Computed values

Task: estimate the HSE06 result for tetragonal Ti4MoWP4 in P4/m.
Answer: electronic DOS in a window of about ±0.4 eV centered on the Fermi energy 0.418 states/eV per atom, isotropic shear modulus μ (Hill approximation) 118.7 GPa, Young's modulus E in the Hill approximation 296.9 GPa, Ti2WP2–Ti2MoP2 mixing energy (P4/mbm endmembers as reference) -0.922 meV per atom, ν (Hill average) 0.251 and longitudinal wave velocity of the polycrystalline aggregate 7.072 km/s

Q: What does HSE06 give for tetragonal Mg2Sc3Cu in P4/mmm?
A: The electronic DOS in a window of about ±0.4 eV centered on the Fermi energy is 0.560 states/eV per atom.

Task: estimate the HISS result for a neutral As antisite on the P site in hexagonal Hf2AsP in P63/mmc (32-atom supercell).
Answer: electronic DOS in a window of about ±0.4 eV centered on the Fermi energy 0.196 states/eV per atom

Task: estimate the PBEsol result for triclinic Sc10C2NCl15 in P1.
Answer: electronic DOS in a window of about ±0.4 eV centered on the Fermi energy 0.360 states/eV per atom

Task: estimate the HSEsol result for K substituting for Ba (next to 3 Ba, 12 Mg and 1 Sr) in Ba3SrMg8 in P3m1 (1 in 9).
Answer: electronic DOS in a window of about ±0.4 eV centered on the Fermi energy 0.659 states/eV per atom

Q: What does LDA give for a Ba-on-Ca substitution in orthorhombic CaTi2O4 in Cmcm (25% Ba doping)?
A: The electronic DOS in a window of about ±0.4 eV centered on the Fermi energy is 0.442 states/eV per atom.

Task: estimate the r2SCAN result for a Rh-on-Si substitution in ThSi2-type YSi2 (1-in-20 replacement).
Answer: electronic DOS in a window of about ±0.4 eV centered on the Fermi energy 0.391 states/eV per atom

Task: estimate the rMS-RPBEl result for a neutral Mg vacancy in Li2MgIrO4 in P2/m (32-atom cell).
Answer: electronic DOS in a window of about ±0.4 eV centered on the Fermi energy 0.289 states/eV per atom, spin polarization ratio near the Fermi energy -45.30 %, total spin moment per cell 5.798 μB and largest on-site spin moment 0.813 μB

Q: What does r2SCAN give for Ti2Cr2GaS8 in Imm2?
A: The electronic DOS in a window of about ±0.4 eV centered on the Fermi energy is 0.117 states/eV per atom, the spin polarization ratio near the Fermi energy is 61.00 % and the largest on-site spin moment is 2.801 μB.

Q: What does r2SCAN+SOC give for a neutral Se monovacancy in rhombohedral Y8PtSe3S4 in R-3m (32-atom supercell)?
A: The electronic DOS in a window of about ±0.4 eV centered on the Fermi energy is 0.473 states/eV per atom.

Q: What does HISS give for tetragonal Hf5Te4 in I4/m?
A: The electronic DOS in a window of about ±0.4 eV centered on the Fermi energy is 0.429 states/eV per atom.

Task: estimate the r2SCAN result for a Pd-on-Rh substitution (next to 2 Cu, 6 Mg and 6 Rh) in monoclinic Mg5Rh6Cu in C2/m (1-in-12 replacement).
Answer: electronic DOS in a window of about ±0.4 eV centered on the Fermi energy 0.736 states/eV per atom